Simulation summary

adsorbate-free Nb(110), reaction CoCp(CO)2 → Co(C5H5)(CO)* + CO* (dissociative adsorption), 1.23 nm² cell by RPBE//r²SCAN+rVV10 (remark: r2SCAN+rVV10 missed its lab check on barriers; a higher saddle may lie on the way) => E_a from the adsorbed state 0.44 eV, transition state energy with respect to the isolated reactants -2.74 eV, reverse barrier 0.33 eV